{"compound": "Be2LiNaSb2", "space_group": "P4mm, #99", "method": "PBEsol", "energy of mixing from NaBeSb and LiBeSb in the P4/nmm structure [meV/atom]": 18.02}